First-principles data

According to HSE06, the (010) surface of Pb4O2SBr2 (C2/m) (6.1 Å film) has a mean nearest-neighbour (NN) spacing of 2.427 angstrom, a film thickness t from the outermost nuclear positions of 4.156 angstrom and a shortest interatomic contact of 2.053 angstrom.
According to LDA, the (11-20) facet of YPtP (#187) (6.1-Å-thick slab) has a DOS within ~0.2 eV of EF of 0.389 states/eV per atom.
According to optB86b-vdW, sulfur substituting for oxygen (S_O) (5-fold site) in gamma-Ba4Ta2O9 (#176) (1 of 18 replaced) (remark: doubtful: it includes the strain energy of another functional's geometry) has a substitution energy of 3.0 eV.
According to HSE06, the (001) facet of SrCa2Te3 (#71) (6.8-Å-thick slab) has an electron affinity of 2.9 eV.
At the PBEsol level, the (101) surface of FeRh5Ga4 (P4/mmm) (11.7 Å film) shows a specific surface energy of 2.3 J/m^2.
According to vdW-DF3-opt2, TaNb3Ru2 (#38) has a ΔH_mix relative to Ta2Ru (I4/mmm) and Nb2Ru (I4/mmm) of -1.927 meV per atom.
According to HSE12s, K2LiInAs2 (#64) has a calculated band gap of 1.4 eV.
At the r2SCAN level, Rh4Ni2In2BC (#139) shows a volumetric mass density of 9.967 g/cm3, a mean nearest-neighbour (NN) spacing of 2.144 angstrom, a unit-cell parameter a of 5.795 angstrom, a cell parameter along the c axis of 7.754 angstrom, an average distance d_avg from B to the 6 nearest atoms of 2.037 angstrom and an average distance d_avg from C to the 6 nearest atoms of 1.987 angstrom.